{"compound": "Mg3Ni2Ag", "space_group": "P4/mmm", "method": "r²SCAN", "D(EF) [per eV per atom]": 0.32}
{"compound": "ordered NbGa1.5Al1.5", "space_group": "P-4m2", "method": "r²SCAN", "D(EF) [per eV per atom]": 0.15}
{"compound": "MgAg8", "space_group": "I4/mmm", "method": "r²SCAN", "D(EF) [per eV per atom]": 0.29}
{"compound": "La5Ni2Ag", "space_group": "I4/mcm", "method": "r²SCAN", "D(EF) [per eV per atom]": 0.93}
{"compound": "Zr5InSn3", "space_group": "P63/mcm", "method": "r²SCAN", "D(EF) [per eV per atom]": 0.61}
{"compound": "La3MgN", "space_group": "Pm-3m", "method": "r2SCAN+rVV10", "D(EF) [per eV per atom]": 0.85}
{"compound": "CeCuGe", "space_group": "P63/mmc", "method": "r²SCAN", "D(EF) [per eV per atom]": 0.29}
{"compound": "MnSc3S6", "space_group": "R3", "method": "r²SCAN", "D(EF) [per eV per atom]": 0.41}
{"compound": "CaCuAl", "space_group": "P-62m", "method": "r²SCAN", "D(EF) [per eV per atom]": 0.47}
{"compound": "YMoN2", "space_group": "Pnma", "method": "r²SCAN", "D(EF) [per eV per atom]": 0.077}
{"compound": "TiNb2Te4", "space_group": "C2/m", "method": "r²SCAN", "D(EF) [per eV per atom]": 0.46}
{"compound": "Ba2NiSi3", "space_group": "Fmmm", "method": "r²SCAN", "D(EF) [per eV per atom]": 0.70}
{"compound": "In3GaSn3", "space_group": "P-1", "method": "r²SCAN", "D(EF) [per eV per atom]": 0.47}
{"compound": "HfPdAg", "space_group": "Cmcm", "method": "r²SCAN", "D(EF) [per eV per atom]": 0.31}
{"compound": "Tc2Ru5Ir", "space_group": "Amm2", "method": "r²SCAN", "D(EF) [per eV per atom]": 0.68}
{"compound": "Ca3Cu4Si4", "space_group": "Immm", "method": "r²SCAN", "D(EF) [per eV per atom]": 0.38}
{"compound": "Sc2Pd2Si", "space_group": "C2/c", "method": "r²SCAN", "D(EF) [per eV per atom]": 0.46}
{"compound": "Nb2Mn3Ru", "space_group": "P63/mmc", "method": "r²SCAN", "D(EF) [per eV per atom]": 0.81}
{"compound": "Ca3Co4As4", "space_group": "I-43m", "method": "r²SCAN", "D(EF) [per eV per atom]": 0.34}
{"compound": "Co3InN", "space_group": "Pm-3m", "method": "r²SCAN", "D(EF) [per eV per atom]": 0.31}
{"compound": "La2In3Bi3", "space_group": "Pmmm", "method": "r2SCAN+rVV10", "D(EF) [per eV per atom]": 0.45}
{"compound": "MnPtAu2", "space_group": "P4/mmm", "method": "r²SCAN", "D(EF) [per eV per atom]": 0.20}
{"compound": "CaCu2", "space_group": "P6/mmm", "method": "r²SCAN", "D(EF) [per eV per atom]": 0.39}
{"compound": "Sc2NiGe3", "space_group": "Cm", "method": "r²SCAN", "D(EF) [per eV per atom]": 0.60}